First-principles data

scandium silicide Sc₂Si [P6₃/mmc, #194]; r2SCAN; lowest ω_opt(Γ) (< 0 if imaginary) 145.8 cm⁻¹
LiBaAs [P-6m2], at 0.5 GPa; LDA; calculated minimum vertical band gap 0.552 eV
BeCdSSe [P3m1, #156], -1.2% biaxial strain in the (0001) plane; PBEsol; lowest ω_opt(Γ) (< 0 if imaginary) 71.71 cm⁻¹; orientation-averaged phonon thermal conductivity at 300 K 4.491 W/mK; phonon thermal conductivity κph in the plane normal to c at 300 K 4.831 W/mK; average κL at 300 K (isotopically pure) 4.546 W/mK
octalithium plumbate [R3̄, #148]; HSE06@PBE; calculated minimum vertical band gap 4.209 eV